Calculated properties

We ran PBE+D3(BJ) on the (001) surface of α-cristobalite SiO2 [P41212] (7.0 Å film) and found that its conduction band minimum below the vacuum level is 4.40 eV. When SiO2 (phase not stated) is measured, the electron affinity is 0.9 eV. When a neutral Ru vacancy defect in RuRhAl2 [P4/mmm, tetragonal] (32-atom cell, from the pure elements) is calculated with PBEsol, the E_form is 1.83 eV. When a sheet of WTe2 [Pmn21] (2 layers) is calculated with PBE, the mean density of states in a window of roughly ±0.2 eV centred on EF is 0.193 states/eV per atom. When Al3GaP2As2 [Pm, monoclinic] is calculated with LDA, the heat of formation is -0.52 eV atom⁻¹. We ran PBE+D3(BJ) on a 2D sheet of indium monoantimonide [P4/nmm, tetragonal] (4 layers) and found that its calculated energy band gap is 0.00 eV. In the lab, bulk InSb (cubic, F-43m) shows a band gap of 0.18 eV (300 K). When MgCdSn2O6 [Pmc21] is calculated with PBE, the density ρ is 6.471 g/cc, the mean distance to the closest neighbouring atom is 2.099 Å, the a is 7.962 Å, the unit-cell parameter b is 5.453 Å, the c-axis lattice parameter is 5.558 Å and the average distance between Cd and its 4 nearest neighbours is 2.265 Å. When an O atom occupying a Br lattice site in Li4Br3Cl [Pm-3m, cubic] (1 in 12) is calculated with PBE, the substitutional energy is 1.73 eV. We ran PBE on a neutral Cu vacancy defect in CaCuO2 [P4/mmm, tetragonal] (32-atom cell) and found that its mean density of states in a window of roughly ±0.4 eV centred on EF is 0.222 states/eV per atom. When the (100) surface of GeC3 [Imm2, orthorhombic] (5.7 Å film) is calculated with PBEsol, the mean density of states in a window of roughly ±0.2 eV centred on EF is 0.190 states/eV per atom. When the (11-20) surface of InGaAlP3 [P3m1, trigonal] (8.0 Å film) is calculated with RPBE+D3 (remark: doubtful: it includes the strain energy of another functional's geometry), the surface formation energy is 0.83 J/m². When the (100) surface of La2BiO2 [I4/mmm] (8.2 Å film) is calculated with PBE, the calculated energy band gap is 0.00 eV. We ran r2SCAN on the (001) surface of C [Ia-3] (4.5 Å film, hydrogen-capped) and found that its ionisation energy is 4.04 eV. When a sheet of Sn3GeN2Br2 is calculated with HSEsol (remark: doubtful: it includes the strain energy of another functional's geometry), the mixing enthalpy ΔH_mix with respect to Sn2NBr and Ge2NBr in the same 2D structure is 6.856 meV atom⁻¹. We ran r2SCAN on InAl3As4 [Cc, monoclinic] (remark: doubtful: it includes the strain energy of another functional's geometry) and found that its heat of formation is -0.56 eV atom⁻¹. When a neutral O self-interstitial in rutile-type zirconium oxide (24-atom cell) is calculated with LDA, the calculated widest band gap in the vicinity of the Fermi level is 3.451 eV and the calculated occupied-unoccupied gap is 3.451 eV. Experimentally, undoped ZrO2 (phase not stated) has a band gap of 5.6 eV (nominal reported gap). We ran RPBE on a neutral Y-on-Ta antisite defect in M'-type yttrium orthotantalate (24-atom cell) and found that its largest atomic spin magnetic moment is 0.477 μ_B. When a film with its surfaces parallel to the (10-10) planes of Al5GaN6 (about 9 Å thick ({11-20} on the underlying hexagonal axes), with B for the outermost Al) is calculated with PBEsol, the conduction band minimum below the vacuum level is 3.03 eV. We ran PBEsol+D3 on Si substituting for Ga (next to 1 Ga and 3 Te) in InGa3Te2Se2 [P3m1] (8.33% Si) and found that its calculated occupied-unoccupied gap is 0.000 eV. We ran rVV10 on Co2PdPt3Ni2 [Amm2, orthorhombic] and found that its calculated energy band gap is 0.00 eV. When a (110) film of InAs (about 9 Å thick) is calculated with HSE06@PBE, the conduction band minimum below the vacuum level is 3.87 eV. We ran PBEsol on a N atom occupying a C lattice site in Si3CGe2 [I-4m2, tetragonal] (1 in 5) (remark: doubtful: it includes the strain energy of another functional's geometry) and found that its substitutional energy is -2.38 eV. We ran PBE on a neutral P vacancy (site 2 of 3) in a sheet of As4P3Br3 (30-atom cell) (remark: doubtful) and found that its ionisation energy is 4.98 eV. We ran PBEsol on a neutral Sc vacancy defect in Y2ScAlO6 [R-3, rhombohedral] (40-atom cell, from the pure elements) and found that its E_form is 12.99 eV. When FeTi2S4 [C2/m, monoclinic] is calculated with PBEsol, the V/N is 14.7 Å3/atom. We ran PBE+D3(BJ) on MnBi2Se2Te2 [P1, triclinic] and found that its a is 4.152 Å, its unit-cell parameter b is 4.163 Å and its c-axis lattice parameter is 13.19 Å. We ran PBEsol on the (100) surface of Ga5P2As2Sb [Imm2, orthorhombic] (4.0 Å film) and found that its conduction band minimum below the vacuum level is 3.84 eV. We ran HSE06@PBE on a 2D sheet of β-gallium monosulfide (3 layers) and found that its ionisation energy is 6.24 eV. Experimentally, GaS (P63/mmc) has an ionisation energy of 6.5 eV. When L12 scandium trialuminide [Pm-3m, cubic] is calculated with r2SCAN+D3(BJ), the mean density of states in a window of roughly ±0.4 eV centred on EF is 0.293 states/eV per atom. We ran PBE+D3(BJ) on ZrPI [P3m1] and found that its calculated energy band gap is 1.39 eV. We ran r2SCAN+rVV10 on a 2D sheet of diarsenic trioxide [P2_1/c, monoclinic] (2 layers) and found that its ionisation energy is 6.37 eV. When HfTiV2O8 [P1] is calculated with AM05, the mean density of states in a window of roughly ±0.4 eV centred on EF is 0.409 states/eV per atom, the near-EF spin polarization is 93.44 % and the largest atomic spin magnetic moment is 0.760 μ_B. We ran PET-OMAD-S (machine-learned potential) on the (110) surface of cubic indium monophosphide [F-43m, cubic] (4.2 Å film) and found that its surface formation energy is 0.59 J/m². In experiments on it, the surface energy is 0.86 J/m² ((110) face, fracture surface energy).